cubic Y$_{2}$O$_{3}$, potassium interstitial defect (K$_{i}$) by HSE06 (remark: the carriers may be the host's own; a lower state may be missing; a further charge may be stable; this method missed its lab check) => most positive stable charge 1 e, minimum stable charge state 0.00 e